crystal  symmetry  system  method  result  experiment
BiNi5S4  P4/mmm  -  r2SCAN+rVV10  formation energy -0.4 eV/atom  -
TlHf3V8O24  P1  -  DFT-HSE06  density 4.97 g/cm³; energy above competing phases 70 meV/atom  -
KGaTe2  I4/mcm  -  r2SCAN+rVV10  shear modulus 15 GPa; Young's modulus 38 GPa  -
ordered In0.75Al0.25P  P-43m  phosphorus-site oxygen  the study of a defect in HSE06 (with r2SCAN's lattice and size correction)  defect's acceptor level by HSE06, above the valence-band top 1.24 eV; defect's deepest level by HSE06, from the nearer band edge 0.76 eV; O's donor level below the conduction-band bottom, by HSE06 0.76 eV  -
Sc4C2SI  R-3m  -  DFT-r2SCAN  bulk modulus 102 GPa  -
WMoO6  P21/c  -  DFT-r2SCAN  density 5.85 g/cm³; energy above competing phases 3 meV/atom; cohesive energy 6.02 eV/atom  -
GeTa2O6  C2/c  (100) surface plane  r2SCAN+rVV10  ionization potential 6.3 eV  -
TiFe4Co4  I4/mmm  -  DFT-r2SCAN  volume 12 Å³/atom  -
Al2Te3  Cmc2_1  -  DFT-HSE06  computed band gap 2.4 eV  Al2Te3 (phase not stated): band gap 2.4 eV
Sc2Tc3Ga  P6_3/mmc  (0001) surface plane  RPBE  adsorption energy of N by RPBE -0.85 eV; adsorption energy of O by RPBE -0.90 eV; adsorption energy of N less that of O by RPBE 0.05 eV  -
Ca2MgV4Si8O22F2  C2/m  -  r2SCAN+U  density 3.30 g/cm³; energy above competing phases 6 meV/atom  -
CsB4O6  P-3  -  DFT-r2SCAN  formation energy -2.4 eV/atom  -